Q: What does r2SCAN+rVV10 give for a (110) slab of CoAl (approximately 10 Å thick)?
A: The E<sub>vac</sub> − E<sub>F</sub> is 5.00 eV.

Q: What does DFT (r2SCAN) give for a (100) slab of RuCoSi<sub>2</sub> in P2<sub>1</sub> (film 4.6 angstroms in thickness) (remark: doubtful)?
A: The E<sub>vac</sub> − E<sub>F</sub> is 4.57 eV.

Q: What does WC give for a (11-20) slab of SiC<sub>2</sub> in P-3m1 (film 8.7 angstroms in thickness)?
A: The E<sub>vac</sub> − E<sub>F</sub> is 4.74 eV.

Q: What does DFT (PBE) give for the (010) surface of IrWO5 in Amm2 (3.9 Å film)?
A: The E<sub>vac</sub> − E<sub>F</sub> is 5.52 eV.

Q: What does r2SCAN+D4 give for a (100) slab of Ag<sub>3</sub>Sb in Pmmn (film 7.4 angstroms in thickness)?
A: The E<sub>vac</sub> − E<sub>F</sub> is 4.62 eV.

Q: What does DFT (PBEsol) give for a (100) slab of Fe<sub>2</sub>Ni<sub>3</sub> (around 7 Å thick, {211} surface in the parent cubic setting, substitutional Pt on the outermost Fe sites)?
A: The E<sub>vac</sub> − E<sub>F</sub> is 5.25 eV.

Task: estimate the DFT (PBEsol) result for a (010) slab of Ca<sub>2</sub>AgZn in Amm2 (film 6.1 angstroms in thickness).
Answer: E<sub>vac</sub> − E<sub>F</sub> 3.30 eV

Task: estimate the r2SCAN+rVV10 result for the (001) surface of CrMnAlSb in P21 (9.9 Å film) (remark: doubtful).
Answer: E<sub>vac</sub> − E<sub>F</sub> 4.34 eV

Task: estimate the hybrid DFT (HSE06) result for a tin-for-antimony substitution in a sheet of Bi<sub>2</sub>Sb<sub>2</sub>SeTe<sub>5</sub> (substitution level 1/4) (remark: doubtful).
Answer: E<sub>vac</sub> − E<sub>F</sub> 5.08 eV

Task: estimate the DFT (PBE) result for a (100) slab of TiRuO<sub>4</sub> in Cmmm (film 12.9 angstroms in thickness).
Answer: E<sub>vac</sub> − E<sub>F</sub> 5.65 eV

Task: estimate the DFT (PBE) result for a (111) slab of L12 TaCo<sub>3</sub> in Pm-3m (film 6.2 angstroms in thickness).
Answer: E<sub>vac</sub> − E<sub>F</sub> 4.70 eV

Q: What does DFT (PBE) give for a (11-20) slab of TiNbAlC in P6<sub>3</sub>mc (film 7.7 angstroms in thickness)?
A: The E<sub>vac</sub> − E<sub>F</sub> is 3.40 eV.

Task: estimate the AM05 result for the (111) surface of W in Im-3m (4.6 Å film) (remark: doubtful).
Answer: E<sub>vac</sub> − E<sub>F</sub> 3.95 eV
Measurements on it find a work function of 4.46 eV (single crystal, (111) face, field emission).

Q: What does DFT (PBE) give for the (100) surface of PdSeS in Pca21 (8.7 Å film)?
A: The E<sub>vac</sub> − E<sub>F</sub> is 4.69 eV.

Task: estimate the DFT (PBEsol) result for a (010) slab of AgAu<sub>2</sub> in Immm (film 10.2 angstroms in thickness).
Answer: E<sub>vac</sub> − E<sub>F</sub> 4.91 eV

Q: What does DFT (PBEsol) give for a (001) slab of Ag in Fm-3m (film 6.2 angstroms in thickness)?
A: The E<sub>vac</sub> − E<sub>F</sub> is 4.49 eV.
When it is measured, the work function is 4.64 eV (fcc, single crystal, (001) face).